DFT results

ZrSe$_{3}$ (space group P2$_{1}$/m, no. 11) was studied in HSE06+D3, where its calculated bandgap equals 1.2 eV. When it is measured, the optical gap is 1.2 eV (ZrSe3 type, optical absorption).

Within LDA, the neutral V$_{Ag}$ defect (site 2 of 2) in Mg$_{5}$LaAg$_{4}$ (space group P4/mmm, no. 123) (40-atom cell, chemical potentials of the pure elements) (remark: doubtful: it includes the strain energy of another functional's geometry) is found to have a formation enthalpy of 0.9 eV.

Within r2SCAN+D3(BJ), the Sn$_{Sb}$ defect in CsRbCd$_{2}$Sb$_{2}$ (space group P-3m1, no. 164) (substituted fraction x = 1/8) (remark: doubtful: the moment doesn't fit the electron count, so bands are partly filled on this k-mesh) is found to have a net μ$_{spin}$ per cell of 0.556 Bohr magnetons and a largest single-site spin moment (m$_{max}$) of 0.153 Bohr magnetons.

Within MACE-MPA-0 (machine-learned potential), the Pb$_{Ga}$ defect in Hf$_{5}$Ga (space group Cmmm, no. 65) (substituted fraction x = 1/6) is found to have a substitutional energy of 0.8 eV.

Within TASK, BaYCo$_{4}$P$_{4}$(101) (space group P4/mmm, no. 123) (film thickness 3.5 Å) (remark: doubtful) is found to have a magnetic moment per atom of 0.4 μB/atom.

Within MS-B86bl, UHg$_{2}$(10-11) (space group P6/mmm, no. 191) (film thickness 9.8 Å) (remark: doubtful: it includes the strain energy of another functional's geometry) is found to have a surface energy per unit area of 1.0 J/m².

Within r2SCAN, the Si$_{Nb}$ defect in Nb$_{3}$Se$_{4}$ (space group P6$_{3}$/m, no. 176) (substituted fraction x = 1/12) is found to have a unit cell dimension a of 9.989 Å, a lattice parameter c of 3.486 Å, an avg. dopant–NN distance (8 neighbors) of 2.823 Å and a ΔV$_{atom}$/V$_{atom}$ of -0.573 %.

Within PBEsol, Cd$_{3}$O$_{2}$Cl$_{2}$(001) (space group P2$_{1}$/c, no. 14) (film thickness 14.9 Å) is found to have a surface energy per unit area of 0.6 J/m².

The neutral V$_{Ti}$ defect (site 2 of 3) in Ti$_{5}$NbRu$_{6}$ (space group Immm, no. 71) (24-atom cell, chemical potentials of the pure elements) was studied in r2SCAN+D3(BJ), where its formation enthalpy equals 3.7 eV.

Ni substituting for Al in BaLaAl2Ge2 (space group P-3m1) (1 in 8) was studied in HSE06 (remark: doubtful: it includes the strain energy of another functional's geometry), where its substitutional energy equals -0.4 eV.

Within r2SCAN, the Si$_{Al}$ defect (next to 6 Al, 6 Ni and 2 Pt) in PtNi$_{2}$Al$_{3}$ (space group Pmmm, no. 47) (substituted fraction x = 1/12) is found to have a unit cell dimension a of 2.944 Å, a lattice parameter b of 5.815 Å, a lattice parameter c of 8.828 Å, an avg. dopant–NN distance (14 neighbors) of 2.660 Å and a ΔV$_{atom}$/V$_{atom}$ of -0.487 %.

Within HSE06, W$_{4}$Mo$_{3}$(001) (space group C2/m, no. 12) (film thickness 15.6 Å) is found to have a density of states N(E) averaged over approximately E$_{F}$ ± 0.2 eV of 0.515 states/eV per atom.